Computed values

## monoclinic Al5InSbAs4P (Cm, no. 8)
SevenNet-0 (machine-learned potential) results
bulk modulus K: 63 GPa

## orthorhombic Sn2Si2GeC3 (Fmm2, no. 42)
MACE-MPA-0 (machine-learned potential) results
bulk modulus K: 139 GPa

## trigonal Ba3SrMn4O12 (P-3m1, no. 164)
SevenNet-l3i5 (machine-learned potential) results
remark: not the ground state
bulk modulus K: 104 GPa

## monoclinic Ti2CuAl3 (Cm, no. 8)
SevenNet-0 (machine-learned potential) results
bulk modulus K: 110 GPa

## orthorhombic FeCo2Pt (Pmmm, no. 47)
MACE-MPA-0 (machine-learned potential) results
bulk modulus K: 189 GPa

## PbSiGe2 (Pmn21)
PET-OMAD-S (machine-learned potential) results
bulk modulus K: 54 GPa

## rhombohedral Al3InS6 (R3, no. 146)
MACE-MPA-0 (machine-learned potential) results
bulk modulus K: 90 GPa

## tetragonal HfZrTi2N4 (I4/mmm, no. 139)
SevenNet-l3i5 (machine-learned potential) results
bulk modulus K: 272 GPa

## rhombohedral InSc2GaO6 (R3, no. 146)
MACE-MPA-0 (machine-learned potential) results
bulk modulus K: 166 GPa

## zinc blende SiGe
DFT (r2SCAN) results
bulk modulus K: 84 GPa

## rhombohedral MgCu3 (R-3m, no. 166)
EAM (force field) results
bulk modulus K: 91 GPa

## Rb2CdI3Cl (Immm)
PET-MAD-S 1.6 (machine-learned potential) results
bulk modulus K: 16 GPa